Calculations on HfO2 in Pca21 with DFT-LDA (remark: doubtful: it includes the strain energy of another functional's geometry) yield an energy relative to the Pbca structure of 7.66 meV/atom.
With GFN1-xTB (tight binding), we obtain for rutile TiO2 an energy relative to the Pbca structure of 2.89 meV/atom.
Calculations on PdS2 in P-3m1 with DFT (PBE) (remark: doubtful: it includes the strain energy of another functional's geometry) yield an energy relative to the Pbca structure of 65.96 meV/atom.